With r2SCAN+rVV10, we obtain for a free-standing (-111) slab of monoclinic (P21/c) Hf0.5Zr0.5O2 with 2 cation layers (Hf and Zr in alternate planes, with 4 H2O taken up on each face per 44 Å² cell) (remark: not checked against measurements) a cation interlayer distance d_1,2, counted from the surface and averaged over the two sides of the slab of 3.138 angstrom.
With r2SCAN+rVV10, we obtain for a vacuum-separated HfO2 (001) slab containing 6 cation planes and constructed from the antipolar orthorhombic structure (space group Pbca) (indexed on a 10.0 × 5.2 × 5.0 Å cell, with 2 × (O replaced by NH) on each face per 52 Å² cell) (remark: not checked against measurements) a cation interlayer distance d_1,2, counted from the surface and averaged over the two sides of the slab of 2.227 angstrom, a cation interlayer distance d_2,3, counted from the surface and averaged over the two sides of the slab of 2.568 angstrom and a cation interlayer distance d_3,4, counted from the surface and averaged over the two sides of the slab of 2.514 angstrom.
Calculations on a free-standing (100) film of 6 cation layers cut from monoclinic (P21/c) ZrO2 (with 1 × (O added as a peroxide) on each face per 28 Å² cell) with r2SCAN+rVV10 (remark: not checked against measurements) yield a cation interlayer distance d_1,2, counted from the surface and averaged over the two sides of the slab of 2.232 angstrom, a cation interlayer distance d_2,3, counted from the surface and averaged over the two sides of the slab of 2.809 angstrom and a cation interlayer distance d_3,4, counted from the surface and averaged over the two sides of the slab of 2.260 angstrom.